First-principles data

WC run on Fe2STe, sheet, +1.2% uniaxial strain in its plane, at right angles to a shortest lattice vector (remark: doubtful) finished: work function = 4.31 eV
MACE-MPA-0+D3(BJ) (machine-learned potential) run on MgZnSi₂O₆ [R3, no. 146] finished: lowest optical phonon at the zone centre (negative if imaginary) = 150.5 cm⁻¹
WC run on CrHfCN [P4/mmm] finished: density of states within about 0.2 eV of the Fermi level = 0.453 states/eV per atom, mean Fermi velocity = 3.965 10⁵ m/s, spin polarisation near the Fermi level = 45.97 %, largest spin moment on one atom = 2.237 μB
HSE06@PBE run on K₂NaInAs₂ (potassium sodium indium arsenide) [Ibam, no. 72] finished: calculated band gap = 1.17 eV
DFT-PBEsol run on GaAlB2N4 [P3m1] finished: calculated band gap = 2.86 eV
r2SCAN+rVV10 run on In₂NSb [P4̄m2, no. 115] (remark: doubtful: it includes the strain energy of another functional's geometry) finished: formation energy = 0.17 eV/atom
MACE-MPA-0 (machine-learned potential) run on MgHg₃SeTe₃ [P4/mmm, no. 123] (remark: without LO-TO splitting) finished: highest zone-center phonon frequency = 133 cm-1
DFT-PBEsol run on RbSn₂AsBr₂ [P6̄m2, no. 187], constrained to the RbPb₂AsBr₂ lattice finished: elastic constant C44 = 15.81 GPa, Poisson's ratio (Hill average) = 0.300, longitudinal speed of sound in a polycrystal = 2.966 km/s, transverse speed of sound in a polycrystal = 1.585 km/s, elastic Debye temperature = 165.3 K
DFT-PBE run on Cs₂LiSbBr₆ [Amm2, no. 38], applied [001]–[100] shear of +0.75% finished: energy relative to the unstrained cell = 0.029 meV/atom, shear stress = 0.036 GPa
rVV10 run on CuSn₂ZnO₄ (copper tin zinc oxide) [P4/nmm, no. 129] finished: formation energy = -1.14 eV/atom
DFT-r2SCAN run on Sr₂TiPbO₆ (strontium titanium lead oxide) [P4/mmm, no. 123] finished: mean electron effective mass = 0.20 m_e
GW (G0W0 from PBE) run on In3AlN4 [P3m1], on the lattice of Ga3AlN4 finished: calculated band gap = 1.57 eV
DFT (LDA) run on GaVS4 [Cmmm] (remark: doubtful) finished: density of states within about 0.2 eV of the Fermi level = 0.401 states/eV per atom
DFT (LDA) run on Mg₂Ag₃In₃ intermetallic [P6̄m2, no. 187] finished: lowest optical phonon at the zone centre (negative if imaginary) = 56.75 cm⁻¹
r2SCAN+D3(BJ) run on Nb₂SSe₂Te [P3m1, no. 156] finished: density of states within about 0.2 eV of the Fermi level = 0.971 states/eV per atom
DFT-PBEsol run on YAl₃Ga₂N₆ (yttrium aluminum gallium nitride) [P3m1, no. 156], -2.4% equibiaxial strain in (0001) (remark: without LO-TO splitting) finished: highest zone-center phonon frequency = 772 cm-1